At the r2SCAN level, an Au₂PdLa₃Mg₃(101̄0) slab (P6̄2m) (20.1 Å film) shows a surface energy of 1.07 J/m².
According to LDA+SOC, an ordered PbS₀.₅Se₀.₅(100) slab (Fmmm) (10.6 Å film) (remark: doubtful: it includes the strain energy of another functional's geometry) has a surface energy of 0.60 J/m².
According to r2SCAN, the (11-20) surface of Sc3HfSn2C2 (P3m1) (6.7 Å film) has a surface energy of 1.73 J/m².
According to SevenNet-0 (machine-learned potential), an Al₂PdTi₃(100) slab (Cmmm) (5.7 Å film) has a surface energy of 1.68 J/m².
According to MACE-MPA-0 (machine-learned potential), a NiRuW₂(100) slab (I4/mmm) (3.8 Å film) has a surface energy of 2.74 J/m².
According to PBEsol, a Rh₄VMg₃(110) slab (P4/mmm) (4.3 Å film) has a surface energy of 1.72 J/m².
At the PBEsol level, a Ti₂HfC(100) slab (Cmmm) (4.6 Å film) shows a surface energy of 2.02 J/m².
According to LDA, a Bi₃Pt₂Mg₈(110) slab (Cmmm) (15.3 Å film) (remark: doubtful: it includes the strain energy of another functional's geometry) has a surface energy of 0.72 J/m².
At the LDA level, an Ag₂PO₄(001) slab (Fddd) (11.8 Å film) (remark: doubtful: it includes the strain energy of another functional's geometry) shows a surface energy of 0.95 J/m².
At the PET-OMAD-S (machine-learned potential) level, a Mo₃TaC₂N₂(112̄0) slab (P6̄m2) (4.3 Å film) shows a surface energy of 2.97 J/m².
At the HISS+SOC level, a CoLaN₃(100) slab (P1̄) (4.0 Å film) (remark: doubtful: it includes the strain energy of another functional's geometry) shows a surface energy of 0.57 J/m².
According to LDA, a Ru₂NpSi₂(100) slab (I4/mmm) (8.2 Å film) has a surface energy of 2.43 J/m².
At the HISS level, an InTi₂N MAX phase(101̄0) slab (13.2 Å film) (remark: doubtful: it includes the strain energy of another functional's geometry) shows a surface energy of 2.36 J/m².
According to PET-OMat-S+D3(BJ) (machine-learned potential), an ordered AlP₀.₇₅As₀.₂₅(112̄0) slab (P3m1) (9.7 Å film) has a surface energy of 1.00 J/m².
According to HSE06, a Fe₄YSi₂(100) slab (P4₂/mnm) (7.0 Å film) (remark: doubtful: it includes the strain energy of another functional's geometry) has a surface energy of 2.10 J/m².
At the HSE06 level, a ZnBeTe₂(010) slab (Pna2₁) (4.1 Å film) shows a surface energy of 0.24 J/m².
At the r2SCAN level, the (001) surface of MgZnS2 (Pnma) (6.9 Å film) shows a surface energy of 0.42 J/m².
According to HSE06, a SnGa₂Au₂Sr(112̄0) slab (P3̄m1) (4.5 Å film) (remark: doubtful: it includes the strain energy of another functional's geometry) has a surface energy of 0.59 J/m².
At the r2SCAN level, a MoV₂O₆(001) slab (P4₂/mnm) (12.3 Å film) shows a surface energy of 0.80 J/m².
At the PET-OMat-S (machine-learned potential) level, a Co₂Fe₈Si(100) slab (C2/m) (13.7 Å film) shows a surface energy of 2.76 J/m².
At the optB86b-vdW level, a post-perovskite calcium tin oxide(110) slab (6.0 Å film) (remark: doubtful: it includes the strain energy of another functional's geometry) shows a surface energy of 1.58 J/m².
At the LDA level, a Mg₂SrAs₂(112̄0) slab (P3̄m1) (4.4 Å film) (remark: doubtful: it includes the strain energy of another functional's geometry) shows a surface energy of 0.82 J/m².
At the HSE06 level, an Al₄Ni₂HfY(010) slab (Amm2) (4.1 Å film) (remark: doubtful: it includes the strain energy of another functional's geometry) shows a surface energy of 1.85 J/m².
At the HSEsol level, a Ni₃PtCo₃(0001) slab (P6₃/m) (10.2 Å film) (remark: doubtful: it includes the strain energy of another functional's geometry) shows a surface energy of 1.65 J/m².
According to PBEsol, a Zn₂Co₃Nb₂(0001) slab (R3̄m) (12.6 Å film) has a surface energy of 1.24 J/m².
At the vdW-DF3-opt2 level, a Ga₂Rh₃V(110) slab (P4/mmm) (8.0 Å film) (remark: doubtful: it includes the strain energy of another functional's geometry) shows a surface energy of 1.89 J/m².
At the r2SCAN+SOC level, a Cu₂TlCsCl₄(010) slab (I222) (4.0 Å film) (remark: doubtful: it includes the strain energy of another functional's geometry) shows a surface energy of 0.13 J/m².
At the SevenNet-l3i5 (machine-learned potential) level, a Fe₄HfGe₂(100) slab (P4₂/mnm) (3.5 Å film) shows a surface energy of 1.57 J/m².
According to LDA, a CdK₂GeO₄(100) slab (I4̄) (8.8 Å film) (remark: doubtful: it includes the strain energy of another functional's geometry) has a surface energy of 0.66 J/m².
At the LDA level, a hexagonal chromium disilicide(0001) slab (8.4 Å film) (remark: doubtful: it includes the strain energy of another functional's geometry) shows a surface energy of 2.24 J/m².
According to optPBE-vdW, an Al₂Cu₃Ag(112̄0) slab (P3m1) (8.2 Å film) (remark: doubtful: it includes the strain energy of another functional's geometry) has a surface energy of 1.09 J/m².
At the PBEsol level, a MnYGe(100) slab (P4/nmm) (11.8 Å film) shows a surface energy of 1.66 J/m².